First-principles data

PBEsol run on Si: the Si(001) surface with 1 C, 2 Cl and 1 Si added, structure d1462d finished: energy change from the start = -2.18 eV